Computed values

Sb4SnSr2 (#115) was studied in r2SCAN+rVV10, where its states at the Fermi level equals 0.22 per eV per atom. Within r2SCAN, Nb7O13 (#2) is found to have a states at the Fermi level of 0.13 per eV per atom. Within r2SCAN, Fe3GaNi6 (#11) is found to have a states at the Fermi level of 0.59 per eV per atom. Within r2SCAN, Al3Au2CuHf3 (#189) is found to have a states at the Fermi level of 0.33 per eV per atom. Within r2SCAN, AgIn5Zr6 (#65) is found to have a states at the Fermi level of 0.71 per eV per atom. Within r2SCAN+rVV10, CoLa2SbZn (#123) is found to have a states at the Fermi level of 0.32 per eV per atom. Mg3Au4Zn7 (C2/m) was studied in r2SCAN, where its states at the Fermi level equals 0.23 per eV per atom. CaLa2Mg5 (#139) was studied in r2SCAN, where its states at the Fermi level equals 0.77 per eV per atom. Within r2SCAN, NbPd9Cu2 (P4/mmm) is found to have a states at the Fermi level of 0.93 per eV per atom. Al2Cu5Mg (#141) was studied in r2SCAN, where its states at the Fermi level equals 0.23 per eV per atom. Within r2SCAN, La2Cu5Ge3 (Ibam) is found to have a states at the Fermi level of 0.48 per eV per atom. LaYRu4 (R3m) was studied in r2SCAN, where its states at the Fermi level equals 1.02 per eV per atom.